Computed values

Q: What does r²SCAN-D4//PBE0-D3(BJ) give for the gas-phase reaction InMe2(OiPr) + NH3 → InMe(NH2)(OiPr) + CH4 (remark: not checked against measurements; the barrier from the reactants' complex may be much higher)?
A: The enthalpy of activation, ΔH‡, at T = 298 K for a single step, with separated reactants as the zero of enthalpy is 67.6 kJ/mol.

Q: What does r²SCAN-D4//PBE0-D3(BJ) give for the gas-phase reaction Ag(NEtMe) → Ag(NHMe) + C2H4 (remark: not checked against measurements; the program warned about an electronic state)?
A: The Δ‡H at 298 K (one step) is 184.8 kJ/mol.

Q: What does ωB97M-V//PBE0-D3(BJ) give for the gas-phase reaction Al(CH2CHCH2)(CH3)2 → Al(CH3) + CH3CH2CHCH2 (remark: this method missed its lab check on main-group barriers)?
A: The one-step enthalpy of activation, 298 K is 246.4 kJ/mol.

Task: estimate the ωB97M-V//ωB97X-D3(BJ) result for the gas-phase protolysis SiHCl3 + CH3OH → SiHCl2OCH3 + HCl (remark: this method missed its lab check on activation energies).
Answer: enthalpy of activation at 298 K (singlet pathway, from separated reactants) 46.3 kJ/mol

Task: estimate the ωB97M(2)//PBE0-D3(BJ) result for the gas-phase reaction Al(N(CH3)2)2(EtCp) → AlH(N(CH3)2)(EtCp) + CH3NCH2 (remark: the same calculation in ωB97M-V missed its lab check on main-group barriers).
Answer: one-step enthalpy of activation, 298 K 182.2 kJ/mol

Q: What does r²SCAN-D4//PBE0-D3(BJ) give for the gas-phase reaction WEt6 + H2O → WEt5(OH) + C2H6 (remark: not checked against measurements; the barrier from the reactants' complex may be much higher)?
A: The enthalpy of activation, ΔH‡, at T = 298 K for a single step, with separated reactants as the zero of enthalpy is 39.7 kJ/mol.

Q: What does r²SCAN-D4//ωB97X-D3(BJ) give for the gas-phase abstraction Ru(PhEt)(chd) + CH3 → Ru(cyclo[C(CH2CH2)CHCHCHCHCH])(chd) + CH4 (PhEt: ethylbenzene, chd: 1,3-cyclohexadiene) (remark: the same calculation in ωB97M-V missed its lab check on activation energies)?
A: The enthalpy barrier at 298 K with respect to the free reactants on the doublet potential energy surface is 39.1 kJ/mol.

Q: What does CCSD(T)//PBE0-D3(BJ) give for the gas-phase reaction Se(OiPr)2 → Se(OH)(OiPr) + propene (remark: not checked against measurements)?
A: The Δ‡H at 298 K (one step) is 236.0 kJ/mol.

Task: estimate the CCSD(T)//PBE0-D3(BJ) result for the gas-phase reaction PbEt2 → PbHEt + C2H4 (remark: not checked against measurements; the saddle lies below the separated products).
Answer: Δ‡H at 298 K (one step) 96.6 kJ/mol

Task: estimate the PBE0-D3(BJ) result for the gas-phase reaction MoCl6 + H2O → MoCl5(OH) + HCl (remark: not checked against measurements; the barrier from the reactants' complex may be much higher).
Answer: enthalpy of activation, ΔH‡, at T = 298 K for a single step, with separated reactants as the zero of enthalpy 69.4 kJ/mol and activation entropy ΔS‡ at 298 K and 1 bar, elementary step, referenced to the isolated reactants -131 J/(mol K)

Task: estimate the PBE0-D3(BJ) result for the gas-phase reaction Nb(OEt)5 + HF → NbF(OEt)4 + EtOH (remark: not checked against measurements; the reactants first form a complex; a lower saddle may have been missed; the barrier from the reactants' complex may be much higher).
Answer: enthalpy of activation, ΔH‡, at T = 298 K for a single step, with separated reactants as the zero of enthalpy -34.4 kJ/mol and activation entropy ΔS‡ at 298 K and 1 bar, elementary step, referenced to the isolated reactants -159 J/(mol K)

Q: What does ωB97M-V//ωB97X-D3(BJ) give for the gas-phase oxidative addition Rh(CH2CHCH2)(CO) + H2O → RhH(CH2CHCH2)(OH)(CO) (remark: this method missed its lab check on activation energies)?
A: The enthalpy of activation at 298 K (singlet pathway, from separated reactants) is 48.3 kJ/mol.

Q: What does r²SCAN-D4//ωB97X-D3(BJ) give for the gas-phase reaction Hf(CH3)2Cp2 + SiF(OSiH3)3 → Hf(CH3)Cp2F + Si(CH3)(OSiH3)3 (second reactant: a molecular model of a fluoride; surface modeled: silica) (remark: not checked against measurements)?
A: The enthalpy of activation at 298 K (singlet pathway, from separated reactants) is 79.5 kJ/mol.

Task: estimate the CCSD(T)//PBE0-D3(BJ) result for the gas-phase reaction IrCp(C2H4)2 + NH3 → Ir(NH2)(C2H4)2 + CpH (remark: not checked against measurements; the saddle lies below the separated products; the barrier from the reactants' complex may be much higher).
Answer: enthalpy of activation, ΔH‡, at T = 298 K for a single step, with separated reactants as the zero of enthalpy 154.8 kJ/mol

Q: What does ωB97M-V//PBE0-D3(BJ) give for the gas-phase reaction La(iPr-amd)3 + H2O → La(OH)(iPr-amd)2 + HiPr-amd (iPr-amd: N,N'-diisopropylacetamidinato) (remark: not checked against measurements; the saddle lies below the separated products; the reactants first form a complex; the barrier from the reactants' complex may be much higher)?
A: The enthalpy of activation, ΔH‡, at T = 298 K for a single step, with separated reactants as the zero of enthalpy is -64.3 kJ/mol, the one-step Gibbs free energy barrier at 298 K and 1 bar relative to the separated reactants is -13 kJ/mol, the one-step Gibbs free energy barrier at 500 K and 1 bar relative to the separated reactants is 22 kJ/mol and the one-step Gibbs free energy barrier at 700 K and 1 bar relative to the separated reactants is 56 kJ/mol.

Task: estimate the r²SCAN-D4//PBE0-D3(BJ) result for the gas-phase reaction MoO(NMe2)4 → Mo(O)H(NMe2)3 + MeN=CH2 (remark: not checked against measurements).
Answer: Δ‡H at 298 K (one step) 168.5 kJ/mol

Q: What does PBE0-D3(BJ) give for the gas-phase reaction Te(SiMe3)2 + H2O → Te(SiMe3)(OH) + SiHMe3 (remark: not checked against measurements; the barrier from the reactants' complex may be much higher)?
A: The enthalpy of activation, ΔH‡, at T = 298 K for a single step, with separated reactants as the zero of enthalpy is 294.6 kJ/mol and the activation entropy ΔS‡ at 298 K and 1 bar, elementary step, referenced to the isolated reactants is -131 J/(mol K).

Q: What does ωB97M(2)//PBE0-D3(BJ) give for the gas-phase reaction Ir(thd)(CO)2 + H2 → IrH(CO)2 + Hthd (thd: 2,2,6,6-tetramethyl-3,5-heptanedionato) (remark: not checked against measurements; the saddle lies below the separated products; oxidative addition wasn't searched)?
A: The enthalpy of activation, ΔH‡, at T = 298 K for a single step, with separated reactants as the zero of enthalpy is 137.3 kJ/mol.

Task: estimate the ωB97M-V//ωB97X-D3(BJ) result for the gas-phase reaction HfI4 + SiF(OSiH3)3 → HfFI3 + SiI(OSiH3)3 (second reactant: a molecular model of a fluoride; surface modeled: silica) (remark: not checked against measurements; another of the model's groups binds in the highest saddle, which may lie too low).
Answer: enthalpy of activation at 298 K (singlet pathway, from separated reactants) 40.6 kJ/mol

Task: estimate the r²SCAN+rVV10//PBE0-D3(BJ) result for the gas-phase reaction Al(N(CH3)2)2(dmap) → Al(CH3N(CH2)CH2CH(CH3)O)(N(CH3)2) + HN(CH3)2 (dmap: 1-dimethylamino-2-propoxide) (remark: the same calculation in ωB97M-V missed its lab check on main-group barriers; the saddle lies below the separated products).
Answer: one-step enthalpy of activation, 298 K 158.6 kJ/mol

Task: estimate the ωB97M-V//PBE0-D3(BJ) result for the gas-phase reaction Zn(iPr)Cl → ZnHCl + propene (remark: not checked against measurements).
Answer: Δ‡H at 298 K (one step) 216.7 kJ/mol, G_TS − G_reactants at 298 K and 1 bar, single step 216 kJ/mol, G_TS − G_reactants at 500 K and 1 bar, single step 215 kJ/mol and G_TS − G_reactants at 700 K and 1 bar, single step 214 kJ/mol

Q: What does r²SCAN-D4//PBE0-D3(BJ) give for the gas-phase reaction SiH2(NEt2)2 + H2O → SiH(NEt2)2(OH) + H2 (remark: not checked against measurements; the barrier from the reactants' complex may be much higher)?
A: The enthalpy of activation, ΔH‡, at T = 298 K for a single step, with separated reactants as the zero of enthalpy is 101.7 kJ/mol.

Q: What does PBE0-D3(BJ) give for the gas-phase reaction SiBr(CH3)3 → Si(CH2)(CH3)2 + HBr (remark: the same calculation in ωB97M-V missed its lab check on main-group barriers; the saddle lies below the separated products)?
A: The one-step enthalpy of activation, 298 K is 288.4 kJ/mol and the activation entropy at 298 K and 1 bar (one step) is 19 J/(mol K).

Q: What does optB88-vdW//PBE0-D3(BJ) give for the gas-phase reaction Al(CH3CH(CH2)CH3)2Cp → Al(CH3CH(CH2)CH3)(CH3)Cp + CH3CHCH2 (remark: the same calculation in ωB97M-V missed its lab check on main-group barriers; a bond opens before this saddle, over an unknown barrier)?
A: The one-step enthalpy of activation, 298 K is 148.8 kJ/mol.

Task: estimate the ωB97M-V//ωB97X-D3(BJ) result for the gas-phase oxidative addition Ru(cod)(CO)2 + NH3 → RuH(NH2)(cod)(CO)2 (cod: 1,5-cyclooctadiene) (remark: this method missed its lab check on activation energies).
Answer: enthalpy of activation at 298 K (singlet pathway, from separated reactants) 72.1 kJ/mol

Task: estimate the PBE0-D3(BJ) result for the gas-phase reaction Ti(OEt)4 + HF → TiF(OEt)3 + EtOH (remark: not checked against measurements; the reactants first form a complex; the barrier from the reactants' complex may be much higher).
Answer: enthalpy of activation, ΔH‡, at T = 298 K for a single step, with separated reactants as the zero of enthalpy -30.0 kJ/mol and activation entropy ΔS‡ at 298 K and 1 bar, elementary step, referenced to the isolated reactants -163 J/(mol K)

Task: estimate the CCSD(T)//PBE0-D3(BJ) result for the gas-phase reaction Zr(vinyl)Cl3 → ZrHCl3 + C2H2 (remark: not checked against measurements; the saddle lies below the separated products).
Answer: Δ‡H at 298 K (one step) 165.3 kJ/mol

Q: What does ωB97M-V//ωB97X-D3(BJ) (ωB97X-V for some structures) give for MoF₅ + Si₂H₆ → MoHF₄ + SiH₃SiH₂F (gas-phase ligand exchange) (remark: not checked against measurements)?
A: The enthalpy barrier at 298 K with respect to the free reactants on the doublet potential energy surface is 40.0 kJ/mol.

Q: What does CCSD(T)//PBE0-D3(BJ) give for the gas-phase reaction Mg(OiPr)2 + NH3 → Mg(NH2)(OiPr) + iPrOH (remark: not checked against measurements; the saddle lies below the separated products; the reactants first form a complex; the barrier from the reactants' complex may be much higher)?
A: The enthalpy of activation, ΔH‡, at T = 298 K for a single step, with separated reactants as the zero of enthalpy is -35.0 kJ/mol.

Q: What does r²SCAN-D4//PBE0-D3(BJ) give for the gas-phase reaction WOCl4 + HF → WOFCl3 + HCl (remark: not checked against measurements; the barrier from the reactants' complex may be much higher)?
A: The enthalpy of activation, ΔH‡, at T = 298 K for a single step, with separated reactants as the zero of enthalpy is 10.7 kJ/mol.

Task: estimate the r²SCAN-D4//PBE0-D3(BJ) result for the gas-phase reaction TiCl3(NEt2) → TiHCl3 + EtN=CHMe (remark: not checked against measurements; the saddle lies below the separated products).
Answer: Δ‡H at 298 K (one step) 192.3 kJ/mol

Task: estimate the ωB97M-V//PBE0-D3(BJ) result for the gas-phase reaction Ga(dmap) + H2O → Ga(OH) + Hdmap (dmap: 1-dimethylamino-2-propoxo) (remark: not checked against measurements; the saddle lies below the separated products; the reactants first form a complex; the barrier from the reactants' complex may be much higher).
Answer: enthalpy of activation, ΔH‡, at T = 298 K for a single step, with separated reactants as the zero of enthalpy -15.1 kJ/mol, one-step Gibbs free energy barrier at 298 K and 1 bar relative to the separated reactants 33 kJ/mol, one-step Gibbs free energy barrier at 500 K and 1 bar relative to the separated reactants 66 kJ/mol and one-step Gibbs free energy barrier at 700 K and 1 bar relative to the separated reactants 98 kJ/mol